Calculated properties

Crystal  Space group  Method  Remark  Result
AlGa3P3Sb  Amm2, orthorhombic  WC  -  energy of formation -0.32 eV per atom
AlAg2CaS4  I-42m, tetragonal  PBEsol+D3(BJ)+SOC  doubtful: the average over energy may be far from the value at the Fermi level itself, and can even change the other way  density of states within about 0.2 eV of the Fermi level 0.331 states/eV per atom